First-principles data

cubic AlP(110) with a rhombohedral SnSb2Te4(0001) overlayer | r2SCAN+rVV10 | work of separation: 0.33 J m-2 | closest atomic contact across the interface: 2.89 angstrom | interface dipole (ID): -0.62 eV
CuAl2/4H-SiC(0001) Schottky junction | r2SCAN with HSE06 band edges (remark: this method failed its lab check) | Schottky barrier Φn: 1.38 eV | Schottky barrier Φp: 1.76 eV
C2/m TaSb2(20-1) on Pnnm FeP2(010) | r2SCAN+rVV10 with HSE06 band edges (remark: this method failed a lab check: a barrier's change between two metals on one substrate) | Schottky barrier Φn: 0.31 eV | Schottky barrier Φp: 1.31 eV
film of monoclinic As2Te3(001) on cubic ZnS(100) | r2SCAN+rVV10 with HSE06 band edges | hole barrier from As2Te3 into ZnS: 0.71 eV | electron barrier from ZnS into As2Te3: -2.03 eV